Calculated properties

Q: What does LAK on r²SCAN geometries give for an O atom (bonded to 4 In; 2.58 Å from the defect) at interstitial H (charge +1; as a hydroxyl; nearest metals In at 2.5 Å, In at 2.6 Å, In at 2.6 Å, In at 2.8 Å and In at 3.1 Å) in non-crystalline In–Ga–Zn oxide with [In]:[Ga]:[Zn] = 10:1:1 (remark: such values missed their lab check; a learned potential made the glass; includes a lasting rearrangement of the glass)?
A: The quadrupole coupling C_Q of ¹⁷O is -2.12 MHz.

Task: estimate the r²SCAN result for an excess nitrogen atom in a-W36Si14N50 (in one cell, at the highest saddle of the easiest endless path, with nearby atoms W 1.86, W 1.99, W 2.10, W 2.23 Å away) (remark: a learned potential made the glass; no mode is imaginary here, as the unstable one also moves the host).
Answer: vibrational frequency of N in the fixed host (lowest of three modes) 440 cm⁻¹, vibrational frequency of N in the fixed host (middle of three modes) 630 cm⁻¹ and vibrational frequency of N in the fixed host (highest of three modes) 841 cm⁻¹

Q: What does r²SCAN give for a complex of a Si-for-As substitution and a Zn-for-Ga substitution in zincblende AsGa (F-43m) (charge 0, atom: Ga with 1 Si at 2.38 Å and 3 As at 2.46 to 2.50 Å, 2.4 Å from the defect)?
A: The Bader charge of Ga (ground state) is 0.49 e and the change in the Bader charge of Ga (from the perfect crystal) is -0.18 e.

Q: What does HSE06+D3(BJ) give for an S vacancy near the interface of an amorphous Al2O3 layer on a MoS2 monolayer (distance 1.5 Å from interface 1 into the MoS2 monolayer, site bonded to 3 Mo atoms) (remark: one site in one model)?
A: The net spin moment (charge state -2) is 2 μB, the shortest distance across the vacancy, Mo-Mo (charge state -2) is 3.14 Å and the largest Hirshfeld spin of one atom, on Mo (charge state -2) is 0.68 μB.